Simulation summary

crystal & symmetry & system & method & remark & result \\
\hline
diamond cubic silicon & - & pair made of the vacancy and H in an interstitial position, spin magnetic moments of 1 and 2 μB in charge states 0 and -1, respectively & HSE06 & the spin is unsure; such energies were too low in their lab check & E$_{em}$^vert (e⁻ capture, initial q = 0) 0.10 eV; vertical optical ionization energy, electron to the conduction band, initial charge state -1 0.58 eV; vertical optical emission energy, defect to valence band, charge -1 before capture 0.56 eV; vertical hole photoionization energy of the defect in charge state 0 1.04 eV \\
low quartz (silica) & - & Se-for-O substitution, total magnetic moment 1 μB for q = -1 and 0 μB for q = -2, metastable configuration at q = -1 & HISS & one charge is never the lowest (negative U); such values missed their lab check & E$_{em}$^vert (e⁻ capture, initial q = -1) 1.74 eV; vertical optical ionization energy, electron to the conduction band, initial charge state -2 3.88 eV; vertical optical emission energy, defect to valence band, charge -2 before capture 5.09 eV; vertical hole photoionization energy of the defect in charge state -1 7.24 eV \\
monoclinic hafnium oxide & P2$_{1}$/c & Rh-for-Hf substitution, spin magnetic moments of 1 and 0 μB in charge states 0 and -1, respectively & DD-r2SCAN & the host also self-traps holes; such values missed their lab check & vertical optical emission energy, defect to valence band, charge -1 before capture 1.38 eV; vertical hole photoionization energy of the defect in charge state 0 3.04 eV \\
4H-silicon carbide & P6$_{3}$mc & Rh-for-Si substitution, Si_h site, net magnetic moment 0 μB when the charge is +1 and 1 μB when it is 0 & r2SCAN & such energies were too low in their lab check & E$_{em}$^vert (e⁻ capture, initial q = +1) 1.04 eV; vertical optical ionization energy, electron to the conduction band, initial charge state 0 1.62 eV; vertical optical emission energy, defect to valence band, charge 0 before capture 0.99 eV; vertical hole photoionization energy of the defect in charge state +1 1.57 eV \\